YAsTe(1 0 1) surface (Pnma) by band alignment in G0W0 (on r²SCAN's bands) -> IP (G0W0) 4.70 eV, electron affinity χ of the lowest-energy surface from G_0W_0 4.13 eV
AgS2 (Pa-3) by r2SCAN meta-GGA -> volume 19.8 Å³ per atom
SrMg9Cu3 (C2/m) by r2SCAN meta-GGA -> crystal density 3.07 g/cm^3, signed distance to the hull of all other phases (positive above) 58 meV per atom, atomisation energy per atom 2.26 eV atom⁻¹, density of states at the Fermi level 0.45 per eV per atom
ordered Cd0.9375Zn0.0625O (Im-3m), element: Zn by r²SCAN, harmonic -> r2SCAN rms vibrational amplitude of Zn per Cartesian direction at 298 K 0.095 Å